At the rev-vdW-DF2 level, 3R-WSe2 (+1% biaxial strain in the (0001) plane, other dimensions held) shows an E_strained − E_unstrained of 2.350 meV/atom and an avg. in-plane stress (+ = tension) of 2.223 GPa.

At the r2SCAN meta-GGA level, In2GaAlP3Sb (#8) (-2% biaxial strain in the (001) plane) shows an E_strained − E_unstrained of 6.665 meV/atom and an avg. in-plane stress (+ = tension) of -2.188 GPa.

According to MACE-MPA-0 (machine-learned potential), L12 Pt3Sn (#221) (-0.5% biaxial strain in the (111) plane) has an E_strained − E_unstrained of 0.648 meV/atom and an avg. in-plane stress (+ = tension) of -1.257 GPa.

At the r2SCAN meta-GGA level, In2S3 (#167) (+1% biaxial strain in the (10-10) plane, other dimensions held) shows an E_strained − E_unstrained of 2.489 meV/atom and an avg. in-plane stress (+ = tension) of 1.736 GPa.

At the r2SCAN+rVV10+SOC level, ZrPtS3Te (P3m1) (-0.5% biaxial strain in the (0001) plane) shows an E_strained − E_unstrained of 0.615 meV/atom and an avg. in-plane stress (+ = tension) of -0.807 GPa.

According to rVV10, HfZrS3Se (#6) (+1% uniaxial strain along [001]) has an E_strained − E_unstrained of 0.861 meV/atom and a uniaxial stress (tension positive) of 1.163 GPa.

At the SevenNet-l3i5 (machine-learned potential) level, SrIrZn2 (#160) (-4.5% biaxial strain in the (0001) plane, other dimensions held) shows an E_strained − E_unstrained of 69.13 meV/atom and an avg. in-plane stress (+ = tension) of -12.07 GPa.

At the DFT (PBEsol) level, Ca3S2Te (#164) (-2.25% biaxial strain in the (0001) plane) shows an E_strained − E_unstrained of 8.125 meV/atom and an avg. in-plane stress (+ = tension) of -2.368 GPa.

According to MACE-MPA-0 (machine-learned potential), MgZn5S4Se2 (P3m1) (-1% biaxial strain in the (0001) plane) has an E_strained − E_unstrained of 1.719 meV/atom and an avg. in-plane stress (+ = tension) of -1.276 GPa.

According to DFT (PBEsol), CuAgB2S2Se2 (C2) (+1.6% biaxial strain in the (010) plane, other dimensions held) has an E_strained − E_unstrained of 5.658 meV/atom and an avg. in-plane stress (+ = tension) of 3.391 GPa.

At the PET-MAD-S 1.6 (machine-learned potential) level, BaSnF6 (#225) (-1.6% biaxial strain in the (001) plane) shows an E_strained − E_unstrained of 4.336 meV/atom and an avg. in-plane stress (+ = tension) of -1.929 GPa.

At the PET-MAD-S 1.6 (machine-learned potential) level, SrPdF6 (Fm-3m) (+3% biaxial strain in the (001) plane, other dimensions held) shows an E_strained − E_unstrained of 13.70 meV/atom and an avg. in-plane stress (+ = tension) of 3.337 GPa.

At the r2SCAN meta-GGA level, wurtz-stannite Cu2CdSiSe4 (+3% uniaxial strain along [010], other dimensions held) shows an E_strained − E_unstrained of 5.901 meV/atom and a uniaxial stress (tension positive) of 2.747 GPa.

According to GFN1-xTB (tight binding), Sn3Ge4C (#156) (+2% uniaxial strain along [0001]) has an E_strained − E_unstrained of 2.716 meV/atom and a uniaxial stress (tension positive) of 1.865 GPa.

According to DFT (PBEsol), CuPt-ordered InAlP2 (R3m) (-3% biaxial strain in the (0001) plane) has an E_strained − E_unstrained of 21.45 meV/atom and an avg. in-plane stress (+ = tension) of -5.167 GPa.

At the r2SCAN+D4 level, PNO (#24) (+0.8% uniaxial strain along [100]) shows an E_strained − E_unstrained of 0.250 meV/atom and a uniaxial stress (tension positive) of 0.818 GPa.

According to DFT (PBEsol), alpha-PbO2-type TiO2 (+3.6% shear strain between [001] and [100]) has an E_strained − E_unstrained of 4.956 meV/atom and a σ_shear of 4.343 GPa.

According to DFT-LDA, In2AlGaAs2Sb2 (#6) (-1.5% biaxial strain in the (001) plane) has an E_strained − E_unstrained of 4.090 meV/atom and an avg. in-plane stress (+ = tension) of -1.578 GPa.

According to r2SCAN+D3(BJ), TiSnPtS6 (R3) (+2.4% biaxial strain in the (0001) plane) (remark: doubtful: the cells may differ in a second way, such as a distortion that only some of them made, so their differences needn't come from the stated change) has an E_strained − E_unstrained of 11.08 meV/atom.

At the SevenNet-l3i5 (machine-learned potential) level, CsLiGeF6 (#149) (+3% biaxial strain in the (0001) plane) shows an E_strained − E_unstrained of 4.746 meV/atom and an avg. in-plane stress (+ = tension) of 1.365 GPa.

At the DFT (PBEsol) level, Sn3GeO8 (#115) (-2% biaxial strain in the (110) plane) shows an E_strained − E_unstrained of 6.235 meV/atom and an avg. in-plane stress (+ = tension) of -3.879 GPa.

According to r2SCAN meta-GGA, CdO (#87) (+3.6% uniaxial strain along [100]) has an E_strained − E_unstrained of 3.774 meV/atom and a uniaxial stress (tension positive) of 1.980 GPa.

According to r2SCAN meta-GGA, SnSi4Ge2C (#8) (-1.5% biaxial strain in the (001) plane) (remark: doubtful) has an E_strained − E_unstrained of 4.334 meV/atom.

At the MACE-MPA-0 (machine-learned potential) level, BaHBrCl (Pm) (-1% biaxial strain in the (001) plane) shows an E_strained − E_unstrained of 0.431 meV/atom and an avg. in-plane stress (+ = tension) of -0.277 GPa.